Simulation summary

When an ordered monolayer of the phosphonic acid C6H6F9O3P (R-PO(OH)2 → RPO3H* + H*, R = 1H,1H,2H,2H-perfluorohexyl, H* on a surface anion) on clean AlN(10-10) surface is calculated with optB88-vdW on rev-vdW-DF2 geometries (remark: this kind of calculation missed its lab check; at one density or more, protons moved, so the layer isn't quite the equation's product), the most stable coverage by energy per molecule (among 2.16, 2.59 and 3.24) is 3.24 molecules/nm².

We ran r2SCAN+rVV10 on the band of the umbrella of CH3 bonded to Ga (2 modes per cell) at the reacting site after the step Hf-O-H* + GaMe3 → Hf-O-GaMe2* + CH4 (earlier: HfCl4 binds at O-H and loses Cl as HCl, then H2O replaces the grafted group's Cl with OH, releasing HCl (three times)) on Q³ α-cristobalite SiO2(101) surface (4.9 SiOH nm⁻²) (1.6 nm² cell) (remark: such values missed their lab check in r2SCAN+rVV10; the product may have lower forms) and found that its intensity-weighted ⟨ν̃_harm⟩ is 1219 1/cm and its harmonic frequency of the deuterated isotopologue (D replacing H) is 950 1/cm.

We ran r2SCAN meta-GGA on P-doped InGaZnO4 (R3m, 11.1% of In sites substituted, 1.4×10²¹ cm⁻³) (crystal with Ga and Zn in separate layers, periodic array of neutral dopants, at the undoped r2SCAN lattice, site symmetry m, no spin-orbit coupling) (remark: not checked against measurements; another form is close in energy, and other methods may prefer it) and found that its dopant-induced energy shift of the lowest-lying state split from the valence-band edge is -0.053 eV, its spectral weight in the lowest-energy level arising from valence band edge splitting is 12 %, its energy shift upon doping of the second-lowest component of the split valence band maximum is 0.025 eV, its spectral weight carried by the second-lowest component of the split valence band maximum is 45 %, its energy shift with doping of the third-lowest level split from the valence band edge is 0.069 eV and its spectral weight of the third-lowest level into which the valence band edge splits is 31 %.

When an O vacancy holding one H (charge 0; as H on metal; the missing O was bonded to 2 In and 1 Ga; nearest metals Ga at 2.0 Å, In at 2.1 Å, In at 2.2 Å, In at 3.2 Å and Zn at 3.3 Å) in amorphous 1:2:1 indium-gallium-zinc oxide is calculated with HSE06 hybrid DFT (remark: not checked against measurements; a learned potential made the glass; it may ionize in a larger cell), the energy above the average of the two neighbouring charge states (positive values indicate a form that is never stable) is 0.58 eV.